First-principles data

Q: What does r2SCAN give for an In atom (bonded to 4 O and 1 H; to 4 O without the defect; 2.15 Å from the defect) at interstitial H (charge -1; as H on metal; nearest metals Zn at 1.6 Å, In at 2.1 Å, Zn at 2.8 Å, In at 3.0 Å and Ga at 3.3 Å) in amorphous form of InGaZnO4 (remark: not checked against measurements; a learned potential made the glass; usually not the lowest form at this charge; without the cell's charged background, about 0.2 eV higher per unit of positive charge; with the core hole its sign may differ)?
A: The initial-state In 1s binding-energy shift (relative to its element's mean in the defect-free film) is -0.17 eV and the initial-state In 1s binding-energy shift (relative to the same atom without the defect) is -0.02 eV.